Simulation summary

Compound & Space group & Case & Method & Remark & Result & observed \\
\hline
amorphous SiO$_{2}$ with 4.1 OH/nm² & - & reaction C6H15OSi* + H* → C6H16OSi at a full inhibitor layer of butyl(dimethylamino)dimethylsilane (bound by SiMe2(nBu)(NMe2) + H* → SiC6H15* + C2H7N; 2.1 per nm²), 1.45 nm² cell & HSE06-D3(BJ)//r2SCAN+rVV10 & r2SCAN+rVV10 missed its lab check on layers' densities and losses; one patch of a glass that a learned potential made; the slab has a lower form & reaction energy ΔE, products in the adsorbed state 1.96 eV; reaction energy including product desorption 3.00 eV; desorption energy of the gaseous by-product 1.05 eV & - \\
β-brass (CuZn) & Pm$\bar{3}$m, #221 & - & rev-vdW-DF2 & not checked against measurements; has imaginary modes & enthalpy of formation -0.09 eV atom⁻¹ & formation enthalpy -24.1 kJ/mol (ordered) \\
substrate-free 1L 2H-MoTe$_{2}$ containing an intralayer Mo interstitial & - & - & rev-vdW-DF2 & such values missed their lab check & acceptor level (0/-) above E$_{v}$ 1.12 eV; acceptor level (0/-) below E$_{c}$ -0.01 eV; (0/-1) transition level referenced to vacuum -3.96 eV; double acceptor level (-/2-) above E$_{v}$ 1.71 eV; double acceptor level (-/2-) below E$_{c}$ -0.60 eV; (-1/-2) transition level referenced to vacuum -3.37 eV & - \\
gaseous CH2SH & - & name: sulfanylmethyl radical & ωB97M-V without VV10//ωB97X-D3(BJ) & not checked against measurements & orientationally averaged static electronic polarizability 5.49 Å³ & - \\
silicon (001) (clean, 2x1 reconstruction) & - & band of the antisymmetric Si-H stretch of SiH3 bonded to Ge (2 modes per cell) at the reacting site after the step SiH4(g) → SiH3* + H* (at neighbouring atoms of two dimers in one row (bare Ge and bare Ge)), 2.4 nm² cell & r2SCAN+rVV10 & the product may have lower forms & avg. bond length (stretching bonds) 1.483 Å; Cartesian harmonic force constant k coupling the two atoms along their bond 16.9 eV/Å² & - \\
Au lattice-matched in-plane to an Re(0001) substrate & - & - & r2SCAN+rVV10 & - & film strain from lattice mismatch, own FCC (111) reference (+ = tensile, − = compressive) -5.1 % & - \\
amorphous Al$_{2}$O$_{3}$ with 7.2 OH groups/nm² & - & F atom (bonded to C, and to Al of the surface) of intact adsorbed CH3F, coverage 0.90 per nm² & r2SCAN on r2SCAN+rVV10 geometries & one small patch, and a learned potential made the glass; the surface is metastable, as it has a lower form & atoms-in-molecules (AIM) charge on F in the ground state -0.71 e; F Bader charge (core-hole state, incl. hole charge) 0.02 e; extra electrons in the adsorbate's Bader volumes with the core hole relative to the ground state (overestimate of charge transfer) 0.10 & - \\
amorphous Ta$_{2}$O$_{5}$ with 4.7 OH/nm² & - & reaction O-H* + MoF6 → O-MoF5* + HF, 1.27 nm² cell & r2SCAN+rVV10 & one patch of a glass that a learned potential made; other bonds change too; the slab has a lower form & d$_{TS}$(H–F) of the bond formed in the reaction 1.01 Å; d$_{TS}$(Mo–O) of the bond formed in the reaction 1.77 Å; O–H separation at the saddle point for the bond that breaks 1.41 Å; Mo–F separation at the saddle point for the bond that breaks 2.49 Å; lower limit of the transition-state imaginary frequency 39 cm⁻¹; zero-point vibrational energy (ZPVE) correction to the transition-state energy vs separated reactants 0.04 eV & - \\